Calculated properties

With r2SCAN+rVV10, we obtain for an isolated Mo adatom on Ru(0001) under 1.5% biaxial tensile strain a d_min(adatom–Ru) at the saddle point of the lowest-energy hopping path of 2.25 Å, a transition-state height above the clean surface's topmost atom, for the lowest-barrier hop of 1.66 Å, a QTAIM (Bader) charge at the saddle point of the lowest-barrier hop of 0.49 e and a size of the adatom's Hirshfeld spin moment at the activated state of the easiest hop of 0.00 μ_B.